First-principles data

crystal, space group, theory, volume [Å^3/atom]
Nb2Co, I4/mcm, PET-OMat-S (machine-learned potential), 15.7
Hf₂Se, P6₃/mmc, CHGNet 0.3.0 (machine-learned potential), 21.0